{"compound": "Li2SiO3", "space_group": "#36", "method": "GW (G₀W₀@r2SCAN)", "calculated band-gap energy [eV]": 8.99}